Computed values

1. SrNbO3 (R-3c): BEEF-vdW DOS near EF (about ±0.2 eV) 0.281 states/eV per atom
2. Ni2CuIn2(11-20) surface (P3m1), 8.4 Å slab: DFT (r2SCAN) DOS near EF (about ±0.2 eV) 0.598 states/eV per atom
3. AgSnBi (I4mm), (100) surface, 6.7 Å film: HISS (remark: doubtful) DOS near EF (about ±0.2 eV) 0.413 states/eV per atom
4. Zn3Al(110) surface (P4/mmm), 5.9 Å slab: mBEEF (remark: doubtful) DOS near EF (about ±0.2 eV) 0.441 states/eV per atom